DFT results

With DD-r2SCANH, we obtain for sodium replacing rubidium (NaRb) in RbH₃O₂ in #36 (1 out of 6) a calculated largest gap near E_F of 8.338 eV and a calculated E_LUMO − E_HOMO of 8.338 eV.

Calculations on the (110) surface of Ti2MnIn in P4/mmm (4.3 Å film) with r2SCAN+rVV10 yield an electronic density of states near the Fermi level (within about 0.2 eV) of 0.748 states/eV per atom.

With DFT-PBEsol, we obtain for a neutral vacancy on the yttrium sublattice (VY) in Y₃PdAuAgIn₃ in #143 (27-atom supercell, referenced to the pure elements) (remark: doubtful) a formation energy E_f of 3.17 eV.

With TM, we obtain for the YPo (101̄0) surface in #225 (7.6 Å thick film) (remark: doubtful: it includes the strain energy of another functional's geometry) a surface formation energy of 0.77 J/m².